With ωB97M-V//ωB97X-D3(BJ), we obtain for gaseous TiCl2(OEt)⁺ (cation of: dichloro(ethoxo)titanium) a 2S+1 (ground state) of 1.
Calculations on an N atom (in C9H17HfN2; bonded to 2 C and Hf, and to Ti of the surface; one of 2 alike) of the adsorbed product of the step HfCp(NMe2)3 → Hf(C5H5)(NMe2)2* + NMe2* on clean TiN(100) surface (areal coverage of 0.86 per square nanometer) with r²SCAN on r²SCAN+rVV10 geometries (remark: the program warned about the relaxation's electronic state; the product may have lower forms) yield a Bader atomic charge q(N) in the electronic ground state of -1.31 e.
With rev-vdW-DF2, we obtain for the reaction Ru(dmbd)(CO)3* → Ru(dmbd)(CO)2* + CO* on Ru(10-15) (dmbd: 2,3-dimethylbutadiene) (remark: this method missed its lab check; it probably has a faster way to split) an activation energy (Ea) relative to the adsorbed reactant state of 0.36 eV and an Ea,app (from the gas-phase reactant) of -3.75 eV.
Calculations on the vanadium–lead neutral-atom pair in isolation (lowest-energy electronic solution found, classical scattering integral over the repulsive part of the pair potential, energy as ECM) with scalar-relativistic PBE0 (remark: not checked against measurements) yield a diffusion cross section at 100 eV of 4.92 Å², a diffusion cross section at 300 eV of 3.02 Å², a diffusion cross section at 1000 eV of 1.64 Å² and a diffusion cross section at 3000 eV of 0.882 Å².
With PBE0-D3(BJ) on r²SCAN+rVV10 geometries, we obtain for the reaction Si-N + NH3 → Si-NH2 + H-N of one molecule with one Si-N bond in Si4O5N2 in the amorphous state (one representative 1.76 Å bond, attacked Si coordinated by 3 O and 1 N, leaving N by 3 Si at 111° and 119° to that bond) (remark: barely checked against measurements; a learned potential made the glass; probably about 0.2 eV too low, to judge by coupled cluster on molecules; a higher saddle may lie on the way) a TS energy (relative to the isolated molecule and bare glass) of 2.49 eV and an activation energy relative to the molecule's lowest-energy state next to the bond of 2.53 eV.
With rev-vdW-DF2//r²SCAN+rVV10, we obtain for the reaction C6H6O3P* + H* → C6H6 + HO3P* at a full inhibitor layer of phenylphosphonic acid (bound by PhPO3H2 + OH* → PC6H6O3* + H2O; 3.6 per nm²) on a-Al2O3 slab with 7.2 surface OH per nm² (1.11 nm² of surface per supercell) (remark: r2SCAN+rVV10 missed its lab check on layers' densities and losses; a higher saddle may lie on the way; one patch of a glass that a learned potential made; the slab has a lower form) an energy barrier to reaction of 2.61 eV.
Calculations on an O atom (bonded to 3 Ga; 2.62 Å from the defect) at an O vacancy holding one H (charge +1; as H on metal; the missing O was bonded to 1 In, 2 Ga and 1 Zn; nearest metals Ga at 2.0 Å, Ga at 2.2 Å, Zn at 2.2 Å, In at 2.6 Å and Ga at 2.9 Å) in amorphous InGaZnO_x (In/Ga/Zn molar ratio 2/3/1) with LAK on r²SCAN geometries (remark: such values missed their lab check; a learned potential made the glass; includes a lasting rearrangement of the glass) yield a ¹⁷O QCC (C_Q) of 5.64 MHz.
With PBEsol on rescaled r²SCAN geometries, we obtain for a freestanding 0.91 nm thick membrane with (010) surface orientation, made of titanium monosilicide (TiSi) [Pnma, no. 62] (5-monolayer film, J ∥ [100], 300 K) (remark: not checked against measurements; very sensitive to the Fermi level) a Sharvin conductance per unit width with EF shifted by -0.2 eV of 3.46 G₀/nm, a Sharvin conductance per unit width with EF shifted by -0.1 eV of 2.86 G₀/nm, a Sharvin conductance per unit width with EF shifted by +0.1 eV of 3.39 G₀/nm and a Sharvin conductance per unit width with EF shifted by +0.2 eV of 4.55 G₀/nm.
Calculations on the reaction H(g) + Cl* → HCl(g) (abstraction by a radical) at a surface Si atom on chlorine-covered silicon (111) surface (slab model with a 1.15 nm² lateral cell) with HSE06-D3(BJ)//r²SCAN+rVV10 with a CCSD(T) cluster correction (remark: r2SCAN+rVV10 missed its lab check on barriers) yield an activation energy with respect to the adsorbed reactant of 0.51 eV, a TS energy vs. separated reactants of 0.49 eV, a reverse reaction barrier relative to the adsorbed product state of 1.14 eV and an effective energy barrier including the desorption step (largest climb from any state to any later state) of 0.51 eV.
With harmonic transition-state theory on RPBE//rev-vdW-DF2, we obtain for the reaction Rh(EtCp)(chd)* + O* → Rh(chd)* + cyclo[C(CH2CH3)(O)CHCHCHCH]* on Rh(211) (chd: 1,3-cyclohexadiene) (remark: a much lower path may exist; only an estimate, as no saddle converged) a log10 of the forward rate constant in site⁻¹ s⁻¹ at 200 °C and unit coverages of -9.2, a log10 of the forward rate constant in site⁻¹ s⁻¹ at 300 °C and unit coverages of -5.2, a log10 of the forward rate constant in site⁻¹ s⁻¹ at 400 °C and unit coverages of -2.4 and a log10(k_rev/s⁻¹) at 300 °C, per site at unit coverages of -11.2.
With r²SCAN-D4/SMD//B3LYP-D4, we obtain for the aqueous oxidation of the Si-Ge bond of SiH(GeH3)2-GeH3 (a cluster model of SiGe) by H2O2 (3 further explicit waters, etchant at 1 mol/L, one-step oxidation) (remark: this method missed its lab check; ωB97M-V's barriers for Ge and SiGe are far above those from measured etch rates) a Gibbs energy of activation at 25 °C taken as the largest increase from the reactants or any preceding minimum of 87.8 kJ mol⁻¹ and a log10 of the Eyring rate constant per bond (s⁻¹) at 25 °C and 1 M etchant of -2.6.
Calculations on the reaction Mo(NtBu)2(NMe2)2 → Mo(NtBu)(NMe2)2* + NtBu* (Mo(NtBu)2(NMe2)2 = bis(tert-butylimido)bis(dimethylamido)molybdenum) at a full inhibitor layer of ethanol (bound by EtOH → C2H5O* + ½ H2; 6.7 per nm²) on bare W(110) (1.48 nm² cell) with rev-vdW-DF2//r²SCAN+rVV10 (remark: not checked against measurements; a structure isn't fully relaxed; from a constrained structure, not a true saddle; its electronic state is in doubt; the inhibitors move aside, over an unknown barrier) yield an apparent activation energy relative to the separated reactants of 7.17 eV, an energy barrier with respect to the adsorbed state of 7.88 eV and a shift of the transition-state energy by the inhibitor, inhibited less uninhibited surface, each at its best site of 11.62 eV.
With PBEsol on HSE06 geometries, we obtain for the Fe_Si defect in 4H-silicon carbide [P6_3mc, no. 186] (4H polytype, charge +1, spin 3/2, on the hexagonal site of Si, about C3v symmetry, nucleus: C with 4 Si at 1.88 to 1.90 Å, 4.77 Å from the atom with the most spin, mean of 3 alike) (remark: the ground state is unsure; not a gapped ground state in this method) an A_iso(¹³C) of 2.91 MHz, a dipolar ¹³C hyperfine coupling constant T (A∥ = a_iso + 2T) of -0.24 MHz and a local spin population from Voronoi analysis of 0.007 electrons.
With ωB97M-V without VV10//ωB97X-D3(BJ), we obtain for gaseous Ir(NH2)3 (name: triamidoiridium) (remark: not checked against measurements) a mean static electronic polarisability of 10.7 Å^3.
Calculations on the reaction Ir(MeCp)* + O* → Ir(cyclo[C(CH2)CHCHCHCH])* + OH* on Ir(211) with rev-vdW-DF2 (remark: this method missed its lab check) yield an Ea relative to separately adsorbed reactants of 1.15 eV.
Calculations on HfCl4 on GaN(10-10) capped by one F per surface Ga and one H per surface N (coverage 1.01 per nm², reacted: HfFCl4 (with F from the surface, on F and Ga)) with RPBE-D3//r²SCAN+rVV10 (remark: not checked against measurements; other products may be lower) yield a reactive adsorption energy from the gas (negative if exothermic) of -1.30 eV.